- MoIr3Al2 (P4/mmm): r2SCAN electron occupation of the 4d subshell per molybdenum atom 5.1, molybdenum 4d band centre (filled states only, Fermi level at zero) -3.23 eV, electron occupation of the 5d subshell per iridium atom 8.1, iridium 5d band centre (filled states only, Fermi level at zero) -3.84 eV, electron occupation of the 3p subshell per aluminum atom 2.2, aluminum 3p band centre (filled states only, Fermi level at zero) -5.36 eV